Simulation summary

* AlGaNiFe (Pmmm): r2SCAN meta-GGA CIELAB lightness L* 78, a* value 4, color parameter b* 8, C* (CIELAB color) 9
* C9H12O4 (P-1): r2SCAN+rVV10 mean atomic volume 9 Å³/atom
* BiLaS3 (P2_1/m): r2SCAN+rVV10 electron effective mass 0.65 m_0
* PuMn2 (R-3m): r2SCAN meta-GGA bulk elastic modulus 61 GPa
* Os2BaO6 (P-31m): r2SCAN meta-GGA mean atomic volume 15 Å³/atom
* Cs4Hg2PbSn (Amm2): r2SCAN meta-GGA ΔE_hull 0.0 meV per atom, E_coh per atom 1.56 eV per atom, calculated density 5.52 g/cm^3, formation energy with SOC -0.366 eV per atom
* Bi3Y6Sb2Te (C2/m): r2SCAN+rVV10 n(Y 4d) per atom summed over filled states 2.0, n(Bi 6s) per atom summed over filled states 1.6, occupied Bi 6s band center relative to the Fermi level -11.23 eV, n(Bi 6p) per atom summed over filled states 3.9, occupied Bi 6p band center relative to the Fermi level -2.64 eV, n(Sb 5s) per atom summed over filled states 1.5
* Ir3Te2Se4 (C2/m): r2SCAN meta-GGA CIELAB lightness L* 71, a* value 2, color parameter b* -5, C* (CIELAB color) 5